First-principles data

When RbKSrCr2O8 in R3m (biaxial ε_∥ = +4.5%, (0001) plane) is calculated with r2SCAN meta-GGA, the volume is 16.4 Å³/atom.
We ran MACE-MPA-0 (machine-learned potential) on LaLuGeN2O2 in P3m1 and found that its volume is 16.6 Å³/atom.